Calculated properties

| Formula | Method | Remark | Energy of substitutional Ar relative to the lowest-energy Ar configuration there [eV] | Energy of substitutional Ar paired with an Rh-site vacancy, relative to the lowest-energy Ar state there [eV] | Energy difference between the Ar interstitial or interstitialcy and the most stable state of Ar there [eV] |
|---|---|---|---|---|---|
| Ar diffusion along the Σ5 (210)[001] symmetric tilt grain boundary in fcc Rh | RPBE | the same calculation in r2SCAN missed its lab check | 0.49 | 0.00 | 1.47 |